- Na4Hf2Ge3O12 in R-3c: r2SCAN meta-GGA mean Na on-site force constant 38 N/m, mean Hf on-site force constant 407 N/m, mean Ge on-site force constant 612 N/m, mean O on-site force constant 251 N/m
- MgTa2S4 in Imm2: r2SCAN meta-GGA mean Mg on-site force constant 68 N/m, mean Ta on-site force constant 335 N/m, mean S on-site force constant 186 N/m
- rhombohedral Sr3YB3O9 in R-3, #148: r2SCAN meta-GGA mean Sr on-site force constant 109 N/m, mean Y on-site force constant 257 N/m, mean B on-site force constant 621 N/m, mean O on-site force constant 296 N/m
- Na2ZnPt2O6 in C2/m: r2SCAN meta-GGA mean Na on-site force constant 55 N/m, mean Zn on-site force constant 149 N/m, mean Pt on-site force constant 684 N/m, mean O on-site force constant 225 N/m
- hexagonal Sn3GaHf5 in P63/mcm, #193: r2SCAN meta-GGA mean Hf on-site force constant 153 N/m, mean Ga on-site force constant 164 N/m, mean Sn on-site force constant 148 N/m
- trigonal IrCs2F6 in P-3m1, #164: r2SCAN meta-GGA mean Cs on-site force constant 35 N/m, mean Ir on-site force constant 798 N/m, mean F on-site force constant 113 N/m
- tetragonal Ta2La3N6 in I4/mmm, #139: r2SCAN meta-GGA mean La on-site force constant 141 N/m, mean Ta on-site force constant 419 N/m, mean N on-site force constant 190 N/m
- triclinic C8H10FeO4 in P-1, #2: r2SCAN+rVV10 mean Fe on-site force constant 198 N/m, mean H on-site force constant 224 N/m, mean C on-site force constant 806 N/m, mean O on-site force constant 411 N/m
- tetragonal FeSr2O3Cl in P4/nmm, #129: r2SCAN+U mean Sr on-site force constant 113 N/m, mean Fe on-site force constant 278 N/m, mean O on-site force constant 151 N/m, mean Cl on-site force constant 60 N/m
- AgGaSiS4 in I-4: r2SCAN meta-GGA mean Ag on-site force constant 49 N/m, mean Ga on-site force constant 179 N/m, mean Si on-site force constant 299 N/m, mean S on-site force constant 164 N/m
- normal spinel TiMg2O4: r2SCAN meta-GGA mean Mg on-site force constant 182 N/m, mean Ti on-site force constant 528 N/m, mean O on-site force constant 224 N/m
- rhombohedral SnLi8O6 in R-3, #148: r2SCAN meta-GGA mean Li on-site force constant 90 N/m, mean Sn on-site force constant 440 N/m, mean O on-site force constant 176 N/m
- monoclinic BiI2Br in C2/m, #12: r2SCAN+rVV10 mean Bi on-site force constant 97 N/m, mean I on-site force constant 50 N/m, mean Br on-site force constant 45 N/m
- orthorhombic HfCrAgS4 in Imma, #74: r2SCAN meta-GGA mean Ag on-site force constant 66 N/m, mean Cr on-site force constant 159 N/m, mean Hf on-site force constant 156 N/m, mean S on-site force constant 142 N/m
- Ag2MnF6 in P-3: r2SCAN+U mean Ag on-site force constant 53 N/m, mean Mn on-site force constant 594 N/m, mean F on-site force constant 124 N/m
- orthorhombic VSrO3Cl in Pnma, #62: r2SCAN meta-GGA mean Sr on-site force constant 72 N/m, mean V on-site force constant 639 N/m, mean O on-site force constant 247 N/m, mean Cl on-site force constant 63 N/m